Simulation summary

crystal & symmetry & system & functional & remark & result \\
\hline
ZnMg3O4 & #123 & -3.6% [001] uniaxial strain & PBE & - & mean atomic volume 9.6 Å3/atom \\
Na5Cl4Br & #166 & -2.25% (0001) biaxial strain & PET-OMat-S (machine-learned potential) & - & strain energy 3.258 meV/atom; average in-plane normal stress (+ tensile, − compressive) -1.013 GPa \\
Zr2CoCu & Pm & -0.75% uniaxial strain along [001] & EAM (force field) & doubtful: it relaxed to a cell whose proportions differ from the given one's by over 8% & strain energy 0.208 meV/atom; applied uniaxial stress (σ > 0 for tension) -0.546 GPa \\
V3Na2Cl8 & #166 & - & PBE & not the ground state & mean atomic volume 23.8 Å3/atom \\